Calculated properties

- O* on hydroxylated m-ZrO2(001) at 7.5 bridging OH per nm², 0.93 adsorbates per nm²: RPBE-D3//r²SCAN+rVV10 (remark: not checked against measurements; a bond of the surface opens) adsorption energy (negative if bound) -2.12 eV, adsorption energy (against half a free O2 molecule) 0.77 eV